Relaxed structures from a DFT study of these cases:
- H2O adsorbed on a full inhibitor layer of (diethylamino)trimethylsilane (bound by SiMe3(NEt2) → SiC7H18N* + ½ H2; 1.9 per nm²) on bare Ru(0001)
- the reaction C7H18NSi* + H2O → SiMe3(NEt2) + OH* at a full inhibitor layer of (diethylamino)trimethylsilane (bound by SiMe3(NEt2) → SiC7H18N* + ½ H2; 1.9 per nm²) on bare Ru(0001)

They can include metastable forms and reference structures, such as a clean host or a free molecule. Learned potentials proposed many of the starting structures, and made any amorphous part.

A slab (C14H37N2ORu100Si2), relaxed in r2SCAN+rVV10 with the first 50 atoms held:
156
Lattice="13.485 0 0 -6.7425 11.6784 0 0 0 27.5" pbc="T T F"
Ru 0 1.557 6
Ru 2.697 1.557 6
Ru 5.394 1.557 6
Ru 8.091 1.557 6
Ru 10.788 1.557 6
Ru -1.348 3.893 6
Ru 1.348 3.893 6
Ru 4.045 3.893 6
Ru 6.742 3.893 6
Ru 9.44 3.893 6
Ru -2.697 6.228 6
Ru 0 6.228 6
Ru 2.697 6.228 6
Ru 5.394 6.228 6
Ru 8.091 6.228 6
Ru -4.045 8.564 6
Ru -1.348 8.564 6
Ru 1.348 8.564 6
Ru 4.045 8.564 6
Ru 6.742 8.564 6
Ru -5.394 10.9 6
Ru -2.697 10.9 6
Ru 0 10.9 6
Ru 2.697 10.9 6
Ru 5.394 10.9 6
Ru 1.348 0.779 8.126
Ru 4.045 0.779 8.126
Ru 6.742 0.779 8.126
Ru 9.44 0.779 8.126
Ru 12.136 0.779 8.126
Ru 0 3.114 8.126
Ru 2.697 3.114 8.126
Ru 5.394 3.114 8.126
Ru 8.091 3.114 8.126
Ru 10.788 3.114 8.126
Ru -1.348 5.45 8.126
Ru 1.348 5.45 8.126
Ru 4.045 5.45 8.126
Ru 6.742 5.45 8.126
Ru 9.44 5.45 8.126
Ru -2.697 7.786 8.126
Ru 0 7.786 8.126
Ru 2.697 7.786 8.126
Ru 5.394 7.786 8.126
Ru 8.091 7.786 8.126
Ru -4.045 10.121 8.126
Ru -1.348 10.121 8.126
Ru 1.348 10.121 8.126
Ru 4.045 10.121 8.126
Ru 6.742 10.121 8.126
Ru -0.006 1.563 10.243
Ru 4.04 3.898 10.216
Ru 9.434 3.892 10.217
Ru -0.004 6.233 10.247
Ru -1.35 8.568 10.249
Ru 6.744 8.559 10.23
Ru -0.001 10.897 10.247
Ru 10.779 1.55 10.289
Ru 2.693 1.568 10.255
Ru 5.403 1.56 10.265
Ru 8.098 1.553 10.256
Ru -1.341 3.894 10.252
Ru 1.346 3.883 10.256
Ru 6.742 3.883 10.253
Ru -2.7 6.227 10.259
Ru 2.704 6.237 10.256
Ru 5.38 6.237 10.259
Ru 8.098 6.232 10.253
Ru -4.05 8.576 10.254
Ru 1.349 8.567 10.258
Ru 4.046 8.572 10.253
Ru -5.382 10.889 10.254
Ru -2.705 10.892 10.256
Ru 2.7 10.911 10.269
Ru 5.396 10.889 10.26
Ru 1.321 0.793 12.298
Ru 4.065 0.753 12.289
Ru 6.723 0.783 12.284
Ru 12.146 0.769 12.301
Ru 0.005 3.149 12.299
Ru 2.692 3.134 12.321
Ru 5.396 3.12 12.305
Ru 8.098 3.122 12.338
Ru 10.809 3.129 12.316
Ru 9.422 5.443 12.336
Ru -1.303 5.462 12.297
Ru 1.302 5.471 12.291
Ru 4.048 5.463 12.333
Ru 6.753 5.498 12.279
Ru -2.675 7.779 12.293
Ru 0.008 7.785 12.306
Ru 2.702 7.784 12.301
Ru 5.393 7.782 12.301
Ru 8.055 7.776 12.278
Ru -1.313 10.118 12.285
Ru 1.337 10.094 12.296
Ru 4.034 10.096 12.313
Ru 6.765 10.161 12.337
Ru 9.403 0.767 12.411
Ru -4.009 10.091 12.409
O 4.039 3.903 13.828
C 9.407 3.754 13.952
C -6.472 11.428 14.079
H 1.029 0.61 14.192
H 10.511 3.415 14.158
H 4.304 0.826 14.34
H 9.397 4.818 14.34
H 12.841 0.195 14.52
H -4.329 7.813 14.498
H -2.625 8.299 14.49
H 4.164 10.486 14.508
H 7.004 0.427 14.664
H 4.019 3.971 14.789
N -3.99 9.875 14.771
H 1.343 10.741 14.755
N 9.019 0.947 14.912
H 6.122 2.47 14.975
H 7.169 7.756 15.046
C -3.6 8.453 15.004
H -1.981 10.324 15.111
C 7.881 0.044 15.208
H 2.766 0.964 15.231
H 5.775 8.771 15.241
C 3.758 0.522 15.259
H 11.058 1.156 15.306
Si 8.619 2.691 15.273
Si -5.715 10.21 15.29
H 6.647 4.092 15.377
C -2.954 10.702 15.46
C 3.872 10.748 15.539
C 6.809 3.033 15.609
C 6.803 8.631 15.587
C 10.236 0.528 15.663
H 3.08 10.062 15.836
H 4.321 1 16.068
H 4.738 10.555 16.175
H -3.263 6.901 16.418
C -3.443 7.978 16.444
H -3.012 10.501 16.535
H 10.11 0.751 16.73
H 6.565 2.872 16.663
H 6.777 8.396 16.656
H -0.096 10.889 16.748
C 0.782 11.536 16.678
H 10.556 3.182 16.82
C 9.466 3.195 16.88
H 1.554 0.346 16.99
H -4.345 8.152 17.033
H -2.595 8.435 16.954
C -5.661 11.041 16.984
H 9.162 4.226 17.091
H 7.284 0.804 17.166
H 1.585 11.058 17.241
H 6.792 11.178 17.323
H 9.162 2.589 17.738
H -5.161 10.418 17.731
